Simulation summary

DFT (PBEsol) run on Cr3Te2Se (P-6m2, #187), (11-20) facet, 5.7 Å thin film finished: mean nearest-neighbour distance = 2.621 Å, vertical distance between the film's topmost and bottommost nuclei = 3.797 Å, smallest interatomic separation = 2.515 Å